Simulation summary

- B-Ta2O5 (space group C2/c), Ti on Ta's site, with the pure elements as reservoirs: HSE06 (remark: a hybrid suits this metal reservoir poorly; not checked against measurements) formation energy (charge +1, Fermi level at VBM) 0.96 eV
- Mg on Ga's site near the interface of Al2O3 on Al0.25Ga0.75N(0001), 3.5 Å into the Al0.25Ga0.75N from interface 1, the Ga face, (0001), of Al0.25Ga0.75N against Al2O3: HSE06 (remark: one site in one model; involves a charge at which the stack's own anions bond to each other; this method missed its lab check) thermodynamic charge transition level ε(+1/0) referenced to the Al₀.₂₅Ga₀.₇₅N valence band maximum 0.25 eV